Calculated properties

1. Nb2WTiC4 (space group No. 8): r²SCAN density 8.711 g cm⁻³, ⟨dNN⟩ 2.195 Å, cell length a 7.602 Å, lattice constant b 3.004 Å, c-axis length 7.796 Å, β (conventional cell) 94.41 deg
2. ordered In0.625Al0.375Sb (space group No. 8): HSE density 5.161 g cm⁻³, ⟨dNN⟩ 2.732 Å, cell length a 29.67 Å, lattice constant b 4.524 Å, c-axis length 7.841 Å, β (conventional cell) 95.11 deg